Calculated properties

## GaN, Li_Ga, Q = +1, S = 3/2, point group ~Cs
HSE06 hybrid DFT results
remark: a lower, rearranged state exists; the ground state is unsure
total gallium spin population: -0.07 electrons
total lithium spin population: 0.11 electrons
total nitrogen spin population: 2.96 electrons

## InGaZnO₄ (space group P2/m), V_Zn, ordered Ga/Zn rows, net charge -1, S = 1/2 spin state, roughly Cs-symmetric
HSE06 hybrid DFT results
remark: this charge is never the stable one
total gallium spin population: 0.00 electrons
total indium spin population: -0.02 electrons
total oxygen spin population: 1.02 electrons
total zinc spin population: 0.00 electrons